DFT results

Crystal & Case & Method & Remark & σ of the entire EPR pattern (In, Ga and H hfs), avg. of 7 sites [mT] & Square root of the second central moment of the full In, Ga and H EPR hyperfine pattern, minimum over 7 sites [mT] & Second-moment width √M2 of the whole EPR spectrum from In, Ga and H hyperfine couplings (highest of 7 sites) [mT] & Spread in overall ESR rms width from combined In, Ga and H hfs (1σ over 7 sites) [mT] \\
\hline
low-density a-InGaZnO4 (ρ = 4.75 g/cm³) & interstitial H (charge 0; with a neutral H atom or a hole on O) & LAK on r2SCAN geometries & not checked against measurements; a learned potential made the glass; such forms are almost never the stable ones; some sites aren't minima in HSE06; most sites ionize in HSE06 & 31.1 & 14.3 & 93.4 & 28.4 \\